Computed values

reaction Rh(EtCp)(cod)* + O* → Rh(cyclo[CCH2CH2CHCHCH2CH2CH])(EtCp)* + OH* on Rh(211), cod: 1,5-cyclooctadiene | rev-vdW-DF2 (remark: this method missed its lab check; the barrier may be far too high, as the path may not begin at the reactant's lowest pose) | ETS − EIS, with the reactants adsorbed separately as the initial state 0.87 eV
reaction Ru(PhEt)(chd)* + O* → Ru(PhEt)* + cyclo[CH(O)CH2CH2CHCHCH]* on Ru(0001), PhEt: ethylbenzene, chd: 1,3-cyclohexadiene | rev-vdW-DF2 (remark: this method missed its lab check; the path may rise further; only an estimate, as no saddle converged) | ETS − EIS, with the reactants adsorbed separately as the initial state 1.12 eV
reaction Mo(N(CH3)2)4* + H* → Mo(N(CH3)2)3* + HN(CH3)2* on Mo(110) precovered with 11.4 H per nm², surface cell area 1.75 nm² | RPBE//rev-vdW-DF2 | ETS − EIS, with the reactants adsorbed separately as the initial state 1.66 eV
reaction Ir(EtCp)(chd)* + O* → Ir(cyclo[C(CHCH3)CHCHCHCH])(chd)* + OH* on Ir(211), chd: 1,3-cyclohexadiene | RPBE//rev-vdW-DF2 | ETS − EIS, with the reactants adsorbed separately as the initial state 2.03 eV
the reaction Al(CH3)3* + WCl5* → Al(CH3)3Cl* + WCl4* on W(110) | optB88-vdW//rev-vdW-DF2 (remark: the same calculation in rev-vdW-DF2 missed its lab check; only an estimate, as no saddle converged) | ETS − EIS, with the reactants adsorbed separately as the initial state 0.19 eV